DFT results

gas-phase ligand-exchange reaction ScBr3 + TiCl4 → ScBr2Cl + TiBrCl3 by ωB97X-D3(BJ) → Sc–Br bond distance (reacting bond, first reactant) 2.41 Å, Mayer bond order of the first reactant's reacting scandium–bromine bond 1.12, Hirshfeld partial charge on the Sc atom of the first reactant 0.59 e, Ti–Cl interatomic distance for the bond undergoing reaction in the second reactant 2.16 Å, Mayer bond order in reactant 2 of the Ti–Cl bond involved in the reaction 1.20, Hirshfeld (stockholder) charge of titanium in the second reactant 0.42 e
beta-Si3N4, vanadium atom occupying a Si lattice site, charge -1, spin 1, about Cs symmetry, nucleus: Si with 4 N at 1.68 to 1.74 Å, 3.07 Å from the atom with the most spin by PBEsol on HSE06 geometries → net spin within the atom's Voronoi cell 0.008 electrons